Formula  Symmetry  Functional  Fraction of the positive expansion contribution compensated by NTE modes (mode Grüneisen parameter γ$_i$ < 0) at room temperature, calculated with HSE06 [%]
Cu$_3$Ga  P6$_3$/mmc  first-order quasi-harmonic phonons in HSE06 (with r2SCAN's k-mesh correction)  0.00